Computed values

alpha-Rb$_2$Te (#62), (010)-oriented surface, 8.2 Å thick | r2SCAN meta-GGA | ionization energy: 3.45 eV; vs experiment: Rb2Te (phase not stated): ionisation energy = 3.7 eV (photoemission threshold)
Ta-Cr compound Ta$_4$Cr (#87), (100)-oriented surface, 10.8 Å thick | r2SCAN meta-GGA | work function: 4.00 eV
Fe-Pt-Zn compound FePt$_5$Zn$_4$ (#123), (110)-oriented surface, 4.0 Å thick | HISS | magnetization M: 0.39 Bohr magnetons per atom
TaRh2 (Pnma), (001) surface, 16.5 Å film | DFT (PBEsol) | D(E) averaged from about 0.2 eV below to about 0.2 eV above E$_F$: 0.550 states/eV per atom
ZnHfN2 (P3m1), Ge substituting for N (6-fold site), 1 in 18 | mTASK | total spin magnetic moment of the cell: 1 μB | largest local magnetic moment (spin contribution): 0.334 μB
La-Y-Bi compound La$_3$YBi$_4$ (#65) | r2SCAN meta-GGA | mass density: 7.832 g/cm3 | mean nearest-neighbour (NN) spacing: 3.261 Å | lattice parameter a: 9.299 Å | b: 13.15 Å | unit-cell parameter c: 4.652 Å | avg. distance from Bi to its 6 NNs: 3.289 Å
Hf2Nb2Zn (I4/mmm) | DFT (PBEsol) | V/N: 18.2 Å³ per atom
Cs3Rb2CuSb2 (R-3m), (10-10) surface, 9.0 Å film | HISS (remark: doubtful: the gap is so narrow that the bands may be crossed or inverted) | calculated E$_g$: 0.11 eV
Sc-Co-Ga compound Sc$_4$Co$_3$Ga (#123) | DFT (PBEsol) | magnetization M: 0.07 Bohr magnetons per atom
Ni7Cu2 (P-62m), (10-10) surface, 11.7 Å film | r2SCAN meta-GGA | magnetization M: 0.52 Bohr magnetons per atom
lanthanum yttrium copper silicide (LaYCu$_2$Si$_2$), (11$\bar{2}$0)-cut slab, thickness ≈ 8 Å, indices referred to the ordered cell, Ag substituted for the outermost Cu | optB88-vdW | work function: 3.82 eV
copper tin telluride (Cu$_2$SnTe$_3$) (#44), (100)-oriented surface, 8.6 Å thick | DFT (PBEsol) | surface energy σ: 0.39 J m-2
Ta2Rh3 (Fdd2), (010) surface, 6.6 Å film | r2SCAN meta-GGA | mean nearest-neighbour (NN) spacing: 2.489 Å | film thickness measured between the outermost atomic centers: 5.574 Å | shortest nearest-neighbor distance: 2.442 Å
Y2HfGa2 (P4/mbm), (100) surface, 10.9 Å film | v2-sregTM | work function: 3.22 eV
Ti-Nb compound TiNb$_5$ (#65) | HSE06 hybrid DFT | calculated E$_g$: 0.00 eV
BaSiSe$_3$ (#12), (001)-oriented surface, 21.3 Å thick | DFT-LDA (remark: doubtful: it includes the strain energy of another functional's geometry) | surface energy σ: 0.21 J m-2
lead hafnium oxide (PbHfO$_3$) (#167) | DFT (PBEsol) | median of the energy distribution of optical transitions: 6.067 eV
cadmium mercury telluride (CdHg$_2$Te$_3$) (#156), Ga at the Hg position (site 3 of 4), 1-in-12 replacement | SOGGA (remark: doubtful) | ΔE$_{sub}$: 0.15 eV
Cd$_6$S$_2$Se$_3$Te (#156) | AK13 | calculated max. energy gap near E$_F$: 1.256 eV | calculated energy of the lowest unoccupied state relative to the highest occupied state: 1.256 eV
Hg$_3$Zn$_3$SeTe$_5$ (#6), Ga at the Hg position (site 3 of 3), 1-in-6 replacement | HSE06 hybrid DFT (remark: doubtful: it includes the strain energy of another functional's geometry) | ΔE$_{sub}$: 0.61 eV
Mn$_2$Si$_3$Ge (#38) | DFT (PBEsol) | ΔH$_f$: -0.30 eV/atom
manganese bismuth oxide (MnBiO$_4$) (#65), (010)-oriented surface, 10.1 Å thick | r2SCAN meta-GGA | D(E) averaged from about 0.2 eV below to about 0.2 eV above E$_F$: 0.171 states/eV per atom | spin polarisation near the Fermi level: 85.47 % | largest local magnetic moment (spin contribution): 3.000 μB
Ti3Ir (Fm-3m), (110) surface, 6.6 Å film | HSE06 hybrid DFT | calculated E$_g$: 0.00 eV; vs experiment: bulk Ti3Ir (A15, Pm-3n): band gap = 0 eV (a metal, no gap)
gallium aluminum nitride (Ga$_2$Al$_3$N$_5$) (#44), Zn at the Al position (site 2 of 2), 1-in-15 replacement | r2SCAN meta-GGA | ΔE$_{sub}$: 4.75 eV
titanium iridium silicide (TiIrSi) (#62) | r2SCAN meta-GGA | lattice parameter a: 6.259 Å | b: 3.850 Å | unit-cell parameter c: 7.199 Å
V-Mo-Cr compound V$_2$MoCr (#225), (110)-oriented surface, 8.4 Å thick | DFT (PBEsol) | calculated E$_g$: 0.00 eV
barium manganese phosphide (BaMnP) (#129), (100)-oriented surface, 3.8 Å thick | HSE03 | D(E) averaged from about 0.2 eV below to about 0.2 eV above E$_F$: 0.456 states/eV per atom | largest local magnetic moment (spin contribution): 3.365 μB
strontium aluminum oxide (Sr$_3$Al$_2$O$_6$) (#139) | HSE06 hybrid DFT | lattice parameter a: 3.744 Å | unit-cell parameter c: 20.16 Å
Mn6Fe6CoNi2 (Cm) | HISS | calculated E$_g$: 0.00 eV
Ca$_2$Y$_4$AlGaO$_2$ (#139) | HSE06 hybrid DFT | V/N: 21.0 Å³ per atom
cadmium gallium oxide (CdGa$_4$O$_7$) (#15), neutral Ga vacancy (site 2 of 2), 24-atom cell, chemical potentials of the pure elements | r2SCAN meta-GGA | defect formation enthalpy ΔH$_f$: 10.05 eV
titanium aluminum boride (Ti$_3$AlB$_4$) (#47), neutral B vacancy (8-fold site), 32-atom host supercell | DFT (PBEsol) | D(E) averaged from about 0.4 eV below to about 0.4 eV above E$_F$: 0.407 states/eV per atom